Calculated properties

Crystal, Case, Functional, Remark, "r_max(Si–H), adsorbate-internal bonds [angstrom]", Largest Si-Si bond length inside the adsorbate [angstrom]
Si3H8 adsorbed on Si-terminated tetragonal MoSi2(112) precovered with 3.6 (Cp) per nm², slab cell with a surface area of 1.65 nm², rev-vdW-DF2, the search may have missed a lower arrangement of the layer, 1.50, 2.35